Simulation summary

compound & symmetry & case & theory & remark & result \\
\hline
Li & - & thin (110)-oriented layer, about 7 Å thick, with Ca for the outermost Li & LDA (VWN)+SOC & - & electronic density of states near the Fermi level (within about 0.2 eV) 1.597 states/eV per atom \\
rock salt MgSe & - & (1 1 0) surface plane, 5.8 Å film & WC & doubtful: it includes the strain energy of another functional's geometry & surface formation energy 0.95 J/m2 \\
Ga4AlP5 & Imm2 & - & revPBE & - & mh* (harmonic average over directions) 0.238 m₀ \\
TiNbGe4 & F222 & - & DFT (PBEsol) & - & electronic density of states near the Fermi level (within about 0.4 eV) 0.348 states/eV per atom \\
NaBi & P4/mmm & (1 1 0) surface plane, 9.6 Å film & PET-MAD-S 1.6 (machine-learned potential) & - & surface formation energy 0.25 J/m2 \\
NaTl-type LiZn & Fd-3m & - & PET-OMAD-S (machine-learned potential) & - & enthalpy of formation -0.20 eV atom⁻¹ \\
Ga2TeSe & P63mc & 2D slab, 4 layers & PET-MAD-S 1.6+D3(BJ) (machine-learned potential) & - & cleaving energy 0.30 J/m2 \\
rutile HfO2 & P42/mnm & (0 0 1) surface plane, 11.2 Å film & HSE06@PBE & - & ionisation energy 6.71 eV \\
In4As3P & Cm & - & GFN1-xTB (tight binding) & - & volume 27.6 A^3/atom \\
NaBiO2 & P21/m & (001) surface, 6.5 Å film & SevenNet-0 (machine-learned potential) & doubtful: the cells may differ in a second way, such as a distortion that only some of them made, so their differences needn't come from the stated change & surface formation energy -0.22 J/m2 \\
Hg5Se2Te3 & C2 & (1 0 0) surface plane, 15.4 Å film & DFT (PBE) & - & surface formation energy 0.20 J/m2 \\
In2GaSb3 & P3m1 & neutral vacant In site (site 1 of 2), 24-atom cell, from the pure elements & DFT (r2SCAN) & - & ΔEf 2.65 eV \\
TiMo2VTe8 & Pm & - & PBE+D3(BJ) & - & electronic density of states near the Fermi level (within about 0.4 eV) 0.515 states/eV per atom \\
Sr2TiSnO6 & P4/mmm & - & BLYP & - & theoretical energy gap 2.94 eV \\
Cu3RhCo2Al6 & Cmmm & - & PET-OMat-S (machine-learned potential) & - & volume 12.7 A^3/atom \\
InAlS3 & R3c & (11-20) surface plane, 6.3 Å film & DFT (PBEsol) & - & avg. NN distance rNN 2.336 angstrom; film thickness measured between the outermost atomic centers 5.449 angstrom; shortest interatomic contact 2.226 angstrom \\
B20-type MnGe & - & (0 0 1) surface plane, 4.8 Å film & DFT-LDA & - & electronic density of states near the Fermi level (within about 0.2 eV) 0.974 states/eV per atom; spin polarization P close to the Fermi level -6.30 %; maximum site-projected spin moment 2.494 Bohr magnetons \\
HfZrO4 & - & thin (010)-oriented layer, about 10 Å thick (on the ordered crystal's own axes) & HSE06@PBE & - & ionisation energy 8.22 eV \\
SiGe & Cm & neutral Ge vacancy (site 5 of 6), 36-atom cell & DFT (PBEsol) & doubtful & net μ_spin per cell 0.206 Bohr magnetons; maximum site-projected spin moment 0.035 Bohr magnetons \\
CoPtPdNi & P4mm & (1 1 0) surface plane, 3.8 Å film & DFT (PBEsol) & - & electronic density of states near the Fermi level (within about 0.2 eV) 1.564 states/eV per atom; spin polarization P close to the Fermi level -73.56 %; maximum site-projected spin moment 2.027 Bohr magnetons \\
HfZrN2 & P4/mmm & (1 1 0) surface plane, 6.8 Å film & DFT (PBE) & - & surface formation energy 1.40 J/m2 \\
Al2Cu & P2/m & (0 0 1) surface plane, 6.6 Å film & EAM (force field) & - & surface formation energy 1.26 J/m2 \\
ZrTiSe4 & P2/m & sheet, 4 layers & PBE+D3(BJ) & - & workfunction 5.35 eV \\
β-Si3N4 & P63/m & Sb-on-Si substitution, 1 in 12 & hybrid DFT (HSE06) & doubtful & net μ_spin per cell 0.000 Bohr magnetons; maximum site-projected spin moment 0.000 Bohr magnetons \\
cubic diamond (C) & - & (1 1 0) surface plane, 3.8 Å film, hydrogen-capped & DFT (PBE) & - & ionisation energy 3.86 eV \\
τ-boride Zr2Co21B6 & - & neutral O interstitial, 29-atom cell, from the pure elements & DFT (PBEsol) & doubtful: it includes the strain energy of another functional's geometry & ΔEf 1.31 eV \\
WMo2 & Fmmm & (100) surface, 6.3 Å film & EAM (force field) & - & surface formation energy 2.66 J/m2 \\
LaYO3 & R32 & Ba-on-Y substitution, 1 in 6 & vdW-DF-C09 & - & net μ_spin per cell 0.919 Bohr magnetons; maximum site-projected spin moment 0.120 Bohr magnetons \\
NbMnB2 & Amm2 & - & PET-OMat-S (machine-learned potential) & - & lowest q = 0 optical phonon frequency ν_opt (minus sign if imaginary) 228.2 cm-1 \\
In3GaSbP3 & R3m & - & PET-OMat-S (machine-learned potential) & - & bulk elastic modulus 54 GPa \\
Cu2TlS2 & I4/mmm & (1 0 1) surface plane, 7.1 Å film & DFT (PBEsol) & - & electronic density of states near the Fermi level (within about 0.2 eV) 0.448 states/eV per atom \\
Ta6HgSn & Pm-3 & - & DFT (PBE) & - & volume 18.8 A^3/atom \\